DFT results

Q: What does SCAN give for MgAu5 (P-62m)?
A: The density of states N(E) averaged over approximately E_F ± 0.2 eV is 0.264 states/eV per atom.

Task: estimate the MS-PBEl result for D022 TaPd3.
Answer: density of states N(E) averaged over approximately E_F ± 0.2 eV 0.342 states/eV per atom and ⟨v_F⟩ 5.442 10⁵ m/s

Q: What does rVV10 give for HfPt2Se3Te3 (P3m1)?
A: The density of states N(E) averaged over approximately E_F ± 0.2 eV is 0.302 states/eV per atom, the G_VRH is 25.49 GPa, the VRH-averaged elastic modulus E is 64.03 GPa, the C11 is 117.7 GPa, the C12 is 34.25 GPa and the C13 is 25.74 GPa.

Q: What does LDA+SOC give for CaCoSb2 (P4/nmm) (at 8 GPa)?
A: The density of states N(E) averaged over approximately E_F ± 0.2 eV is 0.617 states/eV per atom, the highest spin moment of any atom is 0.457 μB and the largest single-atom μ_orb (magnitude) is 0.034 μB.